First-principles data

Formula & System & Theory & Remark & Quadrupole coupling C_Q of ²H [MHz] & Field-gradient asymmetry η \\
\hline
amorphous-phase InGaZnO4 & H atom (of a hydroxyl; nearest O at 1.016 and 1.55 Å; its O has Zn at 1.94 Å (which has 4 O), In at 2.15 Å (5 O), In at 2.30 Å (5 O)) at interstitial H (charge +1; as a hydroxyl; nearest metals In at 2.5 Å, Ga at 2.5 Å, Zn at 2.5 Å, In at 2.5 Å and In at 3.0 Å) & HSE06 on r2SCAN geometries & such values missed their lab check, which had only other elements; a learned potential made the glass & 0.155 & 0.12 \\